DFT results

- Rb2NaRhI4Br2 in C2/m: PET-MAD-S 1.6 (machine-learned potential) highest zone-center phonon frequency of the computed cell 237.2 1/cm, E_mix (ref. Rb₂NaRhBr₆ and Rb₂NaRhI₆, both P3̄m1) 0.349 meV atom⁻¹
- Ag2ZnSiS4 in I-42m: optPBE-vdW me* 0.19 m_0
- perovskite potassium metatantalate, -0.75% biaxial strain parallel to (110): HSE06 calculated electronic band gap 3.50 eV [experimental value: unstrained KTaO3 (perovskite, cubic, Pm-3m): band gap 3.65 eV (77 K, second of two analyses, Faraday effect)]
- NiAs-type aluminium arsenide: PET-MAD-S 1.6 (machine-learned potential) lowest optical-branch frequency at the BZ center (negative for an imaginary mode) 156.6 1/cm
- Na2GeClBr3 in Immm: HSE06 (remark: without LO-TO splitting) maximum zone-center phonon frequency (no LO-TO splitting) 167 1/cm
- Hf2ZrSeTe5 in P3m1: HSE06+D3(BJ) density of states within about 0.2 eV of the Fermi energy 0.165 states/eV per atom
- EuGe2-type calcium disilicide: PBEsol bulk modulus B 63 GPa
- Sn₃Si₄Ge₇ in R3m: HSE06 (remark: doubtful: it includes the strain energy of another functional's geometry) E_form 0.09 eV per atom